DFT results

MgAs₂Te₂Se₂ (R3̄m, no. 166) (temperature: 300, bands: hse06, carriers: electrons, doping: 19) was studied in perturbation theory (r2SCAN), where its electronic permittivity, as AMSET was given it equals 16.8.
AgZn₂AlTe₄ (I4̄2m, no. 121) (temperature: 900, bands: hse06, carriers: electrons, doping: 19) was studied in perturbation theory (r2SCAN), where its electronic permittivity, as AMSET was given it equals 7.8.
Within perturbation theory (r2SCAN), Ag₂ZnO₂ (P2₁/c, no. 14) is found to have an electronic permittivity, as AMSET was given it of 6.5.
Within perturbation theory (r2SCAN), ZrSn2Se4 (Pbam) (temperature: 900, bands: hse06, carriers: electrons, doping: 19) is found to have an electronic permittivity, as AMSET was given it of 9.9.